Calculated properties

monoclinic zirconium dioxide, substitutional Ir impurity at the Zr site, charge 0, spin 1/2, about C1 symmetry, nucleus: Zr with 7 O at 2.06 to 2.32 Å, 3.36 Å from the atom with the most spin
functional: PBEsol on HSE06 geometries
remark: not checked against measurements
quadrupolar coupling constant of ⁹¹Zr: -24.9 MHz

ordered Hf0.5Zr0.5O2 (No. 7), complex of a substitutional La impurity at the Zr site and a substitutional Ti impurity at the Hf site, polar orthorhombic phase, Hf and Zr in alternate (001) planes, charge -2, spin 1/2, about C1 symmetry, nucleus: Zr with 7 O at 2.05 to 2.26 Å, 3.47 Å from the atom with the most spin
functional: DD-PBE0 on HSE06 geometries
remark: not checked against measurements
quadrupolar coupling constant of ⁹¹Zr: 30.3 MHz